Computed values

## initially bare α-quartz SiO2(0001), closed by siloxane bridges, after adsorbing 0.7 HCl per nm², 1.44 nm² cell
r2SCAN+rVV10 results
remark: a rebuilt layer, which a real surface needn't reach
initial mean Bader charge of surface Si later bonded to 1 added Cl: 3.35 e
q_Si from Bader analysis, averaged over surface Si with 1 bonded added Cl, after modification: 3.30 e
avg. Si-O back bond length, surface before modification, intact bonds, surface Si with 1 added Cl: 1.607 Å
average length of the unbroken Si–O back bonds after surface modification, for surface Si atoms with 1 added Cl attached: 1.610 Å

## model 2 of the SiO2/Si(001) interface, Si atom (bonded to 1 H at 1.71 Å and 4 Si at 2.33 to 2.51 Å; bonded to the added H; 8.1 Å into the Si from the interface) at interstitial H (charge -1; 9.1 Å into the Si from the interface) in a stack
HSE06 ΔSCF results
remark: atoms' shifts narrowly missed their lab check; one small model of the interface; the frozen core made Si's shifts 12% too large in test molecules
Si 2p core-level shift relative to the mean binding energy inside defect-free Si: -0.48 eV